DFT results

* gas-phase formation of CrO<sub>2</sub>ClI and HCl from CrO<sub>2</sub>Cl<sub>2</sub> and HI by protonolysis: ωB97X-D3(BJ) reacting Cr-Cl bond length in reactant 1 2.11 angstrom, BO_Mayer(Cr–Cl) of the reacting bond in reactant 1 1.05, first reactant's Hirshfeld charge on chromium 0.70 e, R_H–I (reacting bond in reactant 2) 1.61 angstrom, Mayer bond order (MBO) of the reactive H–I bond in the second reactant 0.99